r²SCAN predicts that a random alloy of Hf0.875Nb0.125O2 (P21/c) has a volume of 11.5 Å³ per atom.